Within PBEsol (partly with r²SCAN force constants) + T-matrix and Boltzmann transport, an erbium substitutional on silicon (Er$_{Si}$) in 3C-SiC (net charge -1 per defect, number density 1 x 10^20/cm^3, scattering by free charge carriers excluded) (remark: the same calculation in r2SCAN missed its lab check on dopants that give free carriers; the defect's scattering is probably a little low; from a small supercell, whose images affect the defect strongly) is found to have a 300 K lattice thermal conductivity with phonon MFPs boundary-limited to 20 nm of 29.8 W m-1 K-1, a 300 K lattice thermal conductivity with phonon MFPs boundary-limited to 100 nm of 64.4 W m-1 K-1 and a 300 K lattice thermal conductivity with phonon MFPs boundary-limited to 1000 nm of 96.4 W m-1 K-1.